## (110) PdCrO4 surface (#109), 4.5 Å thin film
r2SCAN+rVV10 results
maximum site-projected spin moment: 0.000 μ_B

## WMo2VS8 (#156)
HSE06+D3(BJ) results
maximum site-projected spin moment: 1.165 μ_B

## Co2Pt5Ni5 (#12), Ga-for-Pt substitution (Ga(Pt)) (next to 8 Ni and 4 Pt), substituted fraction x = 1/15
HSEsol results
maximum site-projected spin moment: 2.310 μ_B

## (11-20) Ta2NbVN4 surface (#187), 7.2 Å thin film
DFT-PBEsol results
maximum site-projected spin moment: 0.815 μ_B

## (11-20) Mn2SnF6 surface (#162), 11.1 Å thin film
HSE03 results
maximum site-projected spin moment: 4.420 μ_B

## Ba3FeSb2O6 (P-3m1)
DFT-r2SCAN results
remark: not the ground state
maximum site-projected spin moment: 3.696 μ_B

## (11-20) NiCuF6 surface (#148), 9.7 Å thin film
HSEsol results
maximum site-projected spin moment: 2.196 μ_B

## polar orthorhombic ZrO2, In-for-Zr substitution (In(Zr)), substituted fraction x = 1/8
r2SCAN+rVV10 results
remark: doubtful: the cell may not be fully relaxed
maximum site-projected spin moment: 0.189 μ_B

## Cu6MnWSe8 (#115)
BEEF-vdW results
maximum site-projected spin moment: 3.169 μ_B

## La2ZnCrO6 (#148)
PBEsol+U results
maximum site-projected spin moment: 2.209 μ_B

## SrCa5Ir2O12 (#1)
DFT-r2SCAN results
maximum site-projected spin moment: 1.669 μ_B

## BaSr2Mn2Si4O14 (#5)
r2SCAN+rVV10 results
maximum site-projected spin moment: 3.429 μ_B

## CrSeI (#11), two-dimensional structure, 2L
TM results
maximum site-projected spin moment: 3.056 μ_B

## FeBi2F8 (C2/m)
revPBE0 results
maximum site-projected spin moment: 3.744 μ_B

## NiAl2O4 (#141), Cr-for-Al substitution (Cr(Al)), substituted fraction x = 1/8
DFT-PBEsol results
remark: doubtful
maximum site-projected spin moment: 2.485 μ_B

## SrVO3 (#11)
DFT-HSE06 results
maximum site-projected spin moment: 0.803 μ_B

## Mg2CuTeO6 (#1), neutral Mg monovacancy (V(Mg)) (6-fold site), simulation box of 30 atoms
DFT-r2SCAN results
maximum site-projected spin moment: 0.884 μ_B

## (010) ErSeO3Cl surface (#62), 3.5 Å thin film
DFT-HSE06 results
maximum site-projected spin moment: 2.950 μ_B

## BaY2NiO5 (Immm), (100) surface, 7.5 Å film
HISS results
remark: not the ground state
maximum site-projected spin moment: 1.731 μ_B

## MnS6F2 (C2/m), sheet, 2 layers
SOGGA results
remark: not the ground state
maximum site-projected spin moment: 4.483 μ_B

## Sr2NiO3Cl, (100) film, about 8 Å thick
DFT-HSE06 results
maximum site-projected spin moment: 1.044 μ_B

## LaRuSbO6 (P312), (11-20) surface, 7.9 Å film
DFT-r2SCAN results
maximum site-projected spin moment: 1.274 μ_B

## post-perovskite MgGeO3 (#63), Mo-for-Ge substitution (Mo(Ge)), substituted fraction x = 1/6
DFT-r2SCAN results
remark: doubtful: differences from other cells or methods may come from unequal k-meshes, smearings or other settings
maximum site-projected spin moment: 1.209 μ_B

## Al2MnWO8 (#65)
r2SCAN+rVV10 results
maximum site-projected spin moment: 2.582 μ_B